Task: estimate the DFT-PBE result for Au5Sn (R32) (-3% uniaxial strain along [1-100]).
Answer: mean transverse strain 1.270 %

Task: estimate the HSE06@PBE result for a freestanding sheet of Bi₃SbTe₆.
Answer: electron affinity 4.13 eV

Task: estimate the PET-OMat-S (machine-learned potential) result for CSi₂Sn (Pmm2).
Answer: bulk modulus 90 GPa

Q: What does DFT-PBE give for Hf₂N₄NbTi (Pmn2₁)?
A: The lattice constant a is 3.062 Å, the lattice constant b is 10.82 Å, the lattice constant c is 5.294 Å, the density is 10.48 g/cm³, the mean distance to the nearest neighbour is 2.196 Å and the shortest distance from Ti to its first shell of neighbours is 2.178 Å.

Task: estimate the PBE+U result for Eu₃MnO₉Ta₂ (P3̄m1).
Answer: volume 13.7 Å³/atom

Task: estimate the DFT-PBE result for rock-salt LaTe (Fm3̄m).
Answer: elastic constant C44 8.43 GPa

Task: estimate the HSE06@PBE result for In₈S₃Se₃Te₂ (Cm).
Answer: theoretical smallest direct gap 1.001 eV

Q: What does DFT-PBEsol give for FeTe₂Zr₆ (P6̄2m) (-3% uniaxial strain along [1-100])?
A: The density of states within about 0.2 eV of the Fermi level is 0.919 states/eV per atom and the energy relative to the unstrained cell is 9.761 meV/atom.